Calculated properties

Rh9Te16 [P2/m, monoclinic]
functional: r2SCAN+rVV10
cell volume per atom: 23.5 Å^3/atom

ordered Ba2Hf0.875Zr0.125O4 [P4/mmm, tetragonal]
functional: PBE0
cell volume per atom: 16.7 Å^3/atom

Zr5As2Te4 [C2/m, monoclinic]
functional: r2SCAN+rVV10
cell volume per atom: 24.8 Å^3/atom

pyrochlore bismuth tin oxide
functional: r2SCAN
cell volume per atom: 13.6 Å^3/atom

LiNiNbO4 [P4_322, tetragonal]
functional: HSE06
cell volume per atom: 11.0 Å^3/atom

Pd5Au7 [C2/m]
functional: r2SCAN+rVV10
cell volume per atom: 16.1 Å^3/atom

YGa15Al16As32 [I-42m, tetragonal]
functional: r2SCANh
cell volume per atom: 23.0 Å^3/atom

ordered Hg0.75Zn0.25Se [I-42m, tetragonal]
functional: r2SCAN+rVV10
cell volume per atom: 27.2 Å^3/atom